DFT results

orthorhombic Sn₂Ag₃Cu₃ (#25) / PW91 / mean density of states in a window of roughly ±0.2 eV centred on EF 0.267 states/eV per atom
cubic RuAlO₃ (#221) / GGA-PBEsol (remark: not the ground state; doubtful: the run may have ended in a false, metastable or unconverged electronic or spin state) / mean density of states in a window of roughly ±0.2 eV centred on EF 0.911 states/eV per atom / largest single-site spin moment (m_max) 0.000 μB
RhCuAl4 (P4/mmm) / GGA-PBEsol / mean density of states in a window of roughly ±0.2 eV centred on EF 0.465 states/eV per atom
fluorite-type CuAl₂ / LDA / mean density of states in a window of roughly ±0.2 eV centred on EF 0.273 states/eV per atom / mean Fermi velocity ⟨vF⟩ 11.68 10⁵ m/s / total energy with respect to the C2/m structure -140.0 meV atom⁻¹
WP (Fm-3m) / GGA-PBE / mean density of states in a window of roughly ±0.2 eV centred on EF 1.056 states/eV per atom / mean Fermi velocity ⟨vF⟩ 5.317 10⁵ m/s / ΔE relative to the WC-type structure 807.3 meV atom⁻¹
tetragonal RuFe (#129), +1.5% biaxial strain in the (001) plane / GGA-PBEsol / mean density of states in a window of roughly ±0.2 eV centred on EF 1.073 states/eV per atom / spin polarisation near the Fermi level 2.33 % / largest single-site spin moment (m_max) 2.264 μB / strain energy 4.756 meV atom⁻¹ / average in-plane normal stress (+ tensile, − compressive) 4.218 GPa
Mg3Sb2P4 (P-43m), +3.6% biaxial strain in the (001) plane, other dimensions held / r²SCAN / mean density of states in a window of roughly ±0.2 eV centred on EF 0.176 states/eV per atom / strain energy 21.82 meV atom⁻¹ / average in-plane normal stress (+ tensile, − compressive) 3.605 GPa
TaTiS₂Te₂, sheet / LDA / mean density of states in a window of roughly ±0.2 eV centred on EF 0.600 states/eV per atom
tetragonal Zn₂FeLa (#123) / GGA-PBE (remark: not the ground state; doubtful) / mean density of states in a window of roughly ±0.2 eV centred on EF 1.138 states/eV per atom
breithauptite (NiSb) (P63/mmc) / LDA / mean density of states in a window of roughly ±0.2 eV centred on EF 0.524 states/eV per atom / mean Fermi velocity ⟨vF⟩ 5.867 10⁵ m/s
hexagonal AlInTi₄N₂ (#187), -1.2% biaxial strain in the (11-20) plane / GGA-PBEsol / mean density of states in a window of roughly ±0.2 eV centred on EF 0.475 states/eV per atom / strain energy 4.331 meV atom⁻¹ / average in-plane normal stress (+ tensile, − compressive) -4.219 GPa
monoclinic PtWSe₄ (#10) / optB88-vdW / mean density of states in a window of roughly ±0.2 eV centred on EF 0.540 states/eV per atom
hexagonal InAg (#187), -1% biaxial strain in the (11-20) plane / LDA (VWN) / mean density of states in a window of roughly ±0.2 eV centred on EF 0.293 states/eV per atom / mean Fermi velocity ⟨vF⟩ 11.06 10⁵ m/s
ZrSnTe4, sheet, +0.8% biaxial strain in its plane / GGA-PBE / mean density of states in a window of roughly ±0.2 eV centred on EF 0.351 states/eV per atom / strain energy 1.056 meV atom⁻¹ / mean in-plane 2D stress (positive = tensile) 0.413 N/m
MgAgAs-type NiErSb / GGA-PBE (remark: doubtful) / mean density of states in a window of roughly ±0.2 eV centred on EF 5.652 states/eV per atom / spin polarisation near the Fermi level -95.81 %
trigonal MoTaS₂Te₂ (#156), +1.6% biaxial strain in the (0001) plane / RPBE / mean density of states in a window of roughly ±0.2 eV centred on EF 0.552 states/eV per atom
hexagonal Rh₃W (#194), +2% biaxial strain in the (0001) plane / GGA-PBE / mean density of states in a window of roughly ±0.2 eV centred on EF 0.752 states/eV per atom / average in-plane normal stress (+ tensile, − compressive) 9.020 GPa
cubic BiLa (#225) / LDA+SOC / mean density of states in a window of roughly ±0.2 eV centred on EF 0.219 states/eV per atom / mean Fermi velocity ⟨vF⟩ 4.225 10⁵ m/s
LaAgGa3 (I-4m2) / PBE+D3 / mean density of states in a window of roughly ±0.2 eV centred on EF 0.255 states/eV per atom
rhombohedral Pb₂GeSn (#160) / LDA / mean density of states in a window of roughly ±0.2 eV centred on EF 0.207 states/eV per atom / mean Fermi velocity ⟨vF⟩ 6.800 10⁵ m/s
orthorhombic Ni₄Co₂FeMn (#25) / rSCAN / mean density of states in a window of roughly ±0.2 eV centred on EF 0.639 states/eV per atom / spin polarisation near the Fermi level -52.95 % / largest single-site spin moment (m_max) 3.382 μB
trigonal NbSiC₂ (#156) / LDA / mean density of states in a window of roughly ±0.2 eV centred on EF 0.257 states/eV per atom
monoclinic BiY₄AsO₄ (#12), -1.5% uniaxial strain along [010] / vdW-DF / mean density of states in a window of roughly ±0.2 eV centred on EF 0.141 states/eV per atom / strain energy 1.496 meV atom⁻¹ / applied uniaxial stress (σ > 0 for tension) -1.360 GPa
monoclinic CuNi₂Co (#10), -3.6% biaxial strain in the (010) plane, other dimensions held / GGA-PBEsol / mean density of states in a window of roughly ±0.2 eV centred on EF 1.213 states/eV per atom / mean Fermi velocity ⟨vF⟩ 2.497 10⁵ m/s / spin polarisation near the Fermi level -71.34 % / largest single-site spin moment (m_max) 1.623 μB / strain energy 52.52 meV atom⁻¹